Calculated properties

Within DFT (r2SCAN), tetragonal CoNiCu in P4/nmm is found to have a volume magnetization μ0M of 0.85 T and a spin polarisation P(EF) of -54 %. Within DFT (r2SCAN), orthorhombic Ca3Mg4Pt4 in Immm is found to have a resistivity × MFP, worst axis of 36.1 ×10⁻¹⁶ Ω m².